Ti₂Co₃Ni₄Al₅ in P4mm, Ir_Co (site 2 of 3), 16.7% Ir doping by r2SCAN+SOC => density of states within about 0.4 eV of the Fermi energy 0.644 states/eV per atom
Mg₃TaPd₄ in P4/mmm, Nb_Ta, substitution level 1/4 by SevenNet-0 (machine-learned potential) => ΔE_sub -0.10 eV
GaGeO₃ in P-31m, Sn_Ga, 25% Sn doping by GGA-PBEsol => theoretical widest band gap in the vicinity of the Fermi level 1.354 eV, theoretical electronic gap between occupied and empty levels 0.000 eV
Sc₆SiSe₅ in C2/m by TM => density of states within about 0.4 eV of the Fermi energy 0.461 states/eV per atom
K3Ir2O6 in R-3, No. 148, rubidium substituting for potassium, 1 in every 12 substituted by PET-OMAD-S (machine-learned potential) => ΔE_sub 0.13 eV
Ga₂Al₅As₄Sb₃ in R3m, neutral V_Al (site 4 of 5), 42 atoms per supercell by HSE12 (remark: doubtful: the moment doesn't fit the electron count, so bands are partly filled on this k-mesh) => total magnetization of the cell 2 μ_B, largest atomic spin magnetic moment 0.294 μ_B
(100) PdZrAs₂ surface in P4/nmm, 5.8 Å thick layer by GGA-PBEsol => E_vac − EF 4.55 eV
(11-20) SrLaIn surface in P6₃/mmc, 11.2 Å thick layer by DFT-LDA (remark: doubtful: it includes the strain energy of another functional's geometry) => surface energy 0.87 J m⁻²
(010) FrLi₂As surface in Pmmn, 7.0 Å thick layer by HISS => electron affinity 1.80 eV
Mg₂TaPt₃ in P4/mmm by GGA-PBEsol => lowest zone-center optical phonon frequency (negative if imaginary) 62.22 1/cm
SnGe8Si3 in P3m1 by HSE => theoretical electronic gap between occupied and empty levels 0.157 eV
(110) Ti₄Fe₅Ga surface in P4/mmm, 4.1 Å thick layer by PBEsol+DMFT => largest long-lived d-shell local moment in the paramagnetic state 1.076 μ_B, largest unscreened (instantaneous) d-shell local moment 2.046 μ_B, effective mass enhancement 1.927
(001) ZrVGe surface in I4/mmm, 7.2 Å thick layer by r2SCAN+rVV10 => density of states within about 0.2 eV of the Fermi energy 0.793 states/eV per atom
(010) V₂Ru₂Ga surface in Cmcm, 10.6 Å thick layer by optB86b-vdW => E_vac − EF 5.16 eV
(10-10) Ba₂Ag₃In₆ surface in P-62m, 22.3 Å thick layer by HISS (remark: doubtful) => density of states within about 0.2 eV of the Fermi energy 0.329 states/eV per atom
MnFeAlB₂ in C2/m by GGA-PBEsol => density of states within about 0.4 eV of the Fermi energy 0.514 states/eV per atom, electron spin polarization in an energy window around EF 25.52 %, largest atomic spin magnetic moment 1.047 μ_B, energy relative to the composition-weighted average of Mn₂AlB₂ and Fe₂AlB₂ in their Cmmm forms 10.22 meV per atom
ZrSb in Cmcm, (010) surface, 5.2 Å film by GGA-PBEsol => surface energy 1.05 J m⁻²
Ba₃MgLa₃Se₈ in R-3m, neutral V_Se (6-fold site), supercell size: 30 atoms, reference: pure elements by SevenNet-0 (machine-learned potential) => E_f 4.42 eV
(11-20) LaIrSbO₆ surface in P312, 5.3 Å thick layer by r²SCAN => electron affinity 5.02 eV
(010) Al₅As₃Sb₂ surface in Imm2, 10.4 Å thick layer by PBEsol+D3 => electron affinity 4.56 eV
Fr2PdAs in Amm2 by r²SCAN => a-axis lattice constant 7.107 Å, b 11.47 Å, length of lattice vector c 7.619 Å, mass density 6.709 g/cc, nearest-neighbor distance averaged over all atoms 3.029 Å, average nearest-neighbor distance around As (CN = 2) 2.392 Å
Hf3Ti2Ge3 in P63/mcm, Bi substituting for Ge, 1 in 12 by r²SCAN => a-axis lattice constant 7.853 Å, length of lattice vector c 5.361 Å, mean distance between the dopant and its 11 nearest neighbours 2.930 Å, relative change in mean atomic volume 1.885 %
RhTeBr in P3m1, freestanding sheet, 3 monolayers by HISS => theoretical band-gap energy 1.26 eV
Sr₂Au₃Ga₄Bi in C222, Pd_Au (5-fold site), substitution level 1/9 by PET-MAD-S 1.6 (machine-learned potential) => ΔE_sub -0.26 eV